First-principles data

| formula | symmetry | case | functional | surface energy γ [J/m2] |
|---|---|---|---|---|
| triclinic Ba₂₄HgHf₅O₃₄(O₂) | P1, #1 | (1-11) surface plane | r2SCAN | 0.73 |
| Fe12CN2 | P312 | (11-23) surface | r2SCAN | 2.07 |
| Ag4PbMg13In2Te20 | I-4 | (112) surface | r²SCAN+rVV10 | 0.51 |
| tetragonal TiTa₂ | P4₂/mnm, #136 | (310) surface plane | r2SCAN | 2.45 |
| monoclinic K₂PbSnCl₆ | P2₁/c, #14 | (110) surface plane | r²SCAN+rVV10 | 0.25 |
| hexagonal InZr₃N₂ | P6₃/mmc, #194 | (20-23) surface plane | r2SCAN | 1.69 |
| Li2AgAs | Cmcm | (101) surface | r²SCAN+rVV10 | 0.69 |
| trigonal Sr₄Cd₂As₂Se₃ | P-3m1, #164 | (01-17) surface plane | r²SCAN+rVV10 | 0.59 |